{"formula": "bare Si0.5Ge0.5(100), with buckled dimers (p(2×2))", "case": "one impact of a neutral 50 eV Ar atom, incident at 55° from the normal, on a line that passes 0.66 Å from Si 3.0 Å below the top and 1.91 Å from Si 1.8 Å below the top, slab at 0 K, depths below the host's highest atom, negative above it", "xc": "r²SCAN molecular dynamics", "remark": "one trajectory, not a mean", "lattice kinetic energy of the slab at time 218.3 fs [eV]": 11.26, "lattice kinetic energy of the slab at time 596.3 fs [eV]": 8.46}